Calculated properties

Task: estimate the DFT (PBEsol) result for a (101) film of RuCo4Al5 (approx. thickness: 11 Å, orientation: {510} (parent cubic basis), substitution: Ge for outermost Al).
Answer: net spin moment 0.14 Bohr magnetons per atom